First-principles data

Ag1 K2 Li1 S4 Ti1 in P1 was studied in r²SCAN, where its density equals 2.753 g/cm³, its mean distance to the nearest neighbour equals 2.502 Å, its lattice constant a equals 7.302 Å, its lattice constant b equals 8.114 Å, its lattice constant c equals 8.310 Å and its mean distance from Ag to its 3 nearest neighbours equals 2.583 Å.

A sheet of ZrS2 in R-3m (2 layers) was studied in HISS, where its mean electron effective mass equals 0.48 m_e.

Within HSEsol, the (110) surface of In2AsSb in Pmc21 (3.9 Å film) is found to have an electron affinity of 3.5 eV.

Se substituting for Sb in GaAl3N2Sb2 in Cmm2 (1 in 8) was studied in LDA, where its density of states within about 0.4 eV of the Fermi level equals 0.227 states/eV per atom.

Within PBEsol, intermetallic Pt2PdNi6 in P4_2/mnm is found to have a bulk modulus of 235 GPa.

Within r2SCAN+rVV10, intermetallic NbSn2 in I4/mcm is found to have a density of states within about 0.2 eV of the Fermi level of 0.577 states/eV per atom.

Y3IrCuNiAl3 in P-6 was studied in OFR2, where its volume equals 19 Å³/atom.

An Au_i× center in francium gold selenide FrAuSe in Cmcm (24-atom cell, chemical potentials of the pure elements) was studied in PBEsol, where its formation energy equals 1.5 eV.

Co3 Ge4 La4 N4 Pd1 in I-42m was studied in PET-OMat-S (machine-learned potential), where its formation energy equals -0.9 eV/atom.

Within HSE06, a P_S center in Al2 S1 Se2 in I4_1md (1-in-6 replacement) is found to have a substitution energy of 2.5 eV.

A N_S center (next to 3 Ta) in S2 Se4 Sn2 Ta1 in P3m1 (1-in-8 replacement) was studied in HSE06+D3(BJ), where its density of states within about 0.4 eV of the Fermi level equals 0.146 states/eV per atom.

Within PBEsol, orthorhombic Ag3Sn (100) (4.8 Å slab) is found to have a density of states within about 0.2 eV of the Fermi level of 0.466 states/eV per atom.

Within r²SCAN, a V_Ta× center in hafnium tantalum germanide Hf2TaGe2 in P4/mbm (30-atom simulation cell) is found to have a density of states within about 0.4 eV of the Fermi level of 0.433 states/eV per atom.

IrRh5Sn8 in P-1 was studied in HSE06, where its formation energy equals -0.5 eV/atom.

A Sn_Ga center in barium strontium gallium oxide BaSrGa4O8 in Imm2 (1-in-8 replacement) was studied in optB88-vdW, where its calculated widest gap near the Fermi level equals 2.018 eV and its calculated gap between filled and empty levels equals 0.000 eV.

Within r2SCAN+SOC, a V_Cu× center in As1 Cu1 Se1 in Pnma (24-atom cell, chemical potentials of the pure elements) is found to have a formation energy of 0.3 eV.